Compound  Case  Theory  Remark  ⁶⁷Zn quadrupolar coupling constant C_Q [MHz]  η (EFG)
InGaZnO4 in the amorphous phase  Zn atom (bonded to 4 O; 3.88 Å from the defect) at an O vacancy (charge 0; the missing O was bonded to 1 Ga and 2 Zn; nearest metals Ga at 1.5 Å, Zn at 1.5 Å, Zn at 2.2 Å, Ga at 3.2 Å and Ga at 3.6 Å)  r²SCAN  such values missed their lab check; a learned potential made the glass  32.0  0.28